Simulation summary

| formula | symmetry | method | remark | ΔH_f [eV atom⁻¹] |
|---|---|---|---|---|
| tetragonal titanium thallium indium nitride Ti6TlInN2 | P4/mmm | r²SCAN | - | -0.9 |
| tetragonal Nb-Cr-Ag compound Nb2CrAg | P4/mmm | revTPSS | doubtful: it relaxed to a cell whose proportions differ from the given one's by over 8% | 0.2 |
| hexagonal Fe-Ir compound Fe3Ir | P6_3/mmc | vdW-DF-cx | doubtful: it includes the strain energy of another functional's geometry | -0.1 |
| tetragonal TiInAuCu2Se4 | P-42m | r²SCAN | - | -0.5 |
| monoclinic Cr-Pd-Ag compound CrPd2Ag6 | C2/m | MACE-MPA-0 (machine-learned potential) | - | 0.0 |
| HfZrO4 | I41/amd | PBEsol | - | -3.6 |
| cubic Co-Mg-In compound CoMgIn3 | Pm-3m | PET-OMat-S (machine-learned potential) | - | 0.1 |
| NiPdSn8 | C222 | r2SCAN+rVV10 | doubtful: it includes the strain energy of another functional's geometry | -0.1 |
| rhombohedral Nb3Si4C7 | R3m | r²SCAN | - | -0.1 |
| Hf3Zr3GaBi2 | P-62m | PBEsol | - | -0.5 |
| monoclinic zinc vanadium selenide ZnV2Se4 | C2/m | PET-OMat-S (machine-learned potential) | - | -0.6 |
| tetragonal Al3CuP2Se2 | P-4m2 | SCAN+rVV10 | - | -0.7 |